DFT results

At the r2SCAN+U level, Li₅Fe₇O₃F₁₃ [P1, No. 1] shows a bulk modulus B_0 of 73 GPa.

According to r2SCAN+rVV10, Si3PCl [Pca21] has a bulk modulus B_0 of 31 GPa.